According to r²SCAN+D4, W3MoTe8 (No. 187) has a density of 8.91 g/cm³ and an energy relative to competing phases of 23 meV per atom.